First-principles data

Formula; Case; Functional; Remark; Ead (negative values indicate attraction to the surface) [eV]
TiI4 on α-quartz SiO2(0001) with 9.7 geminal silanols per nm²; coverage 0.70 per nm², intact; HSE06-D3//r2SCAN+rVV10; the same calculation in r2SCAN+rVV10 missed its lab check; -0.80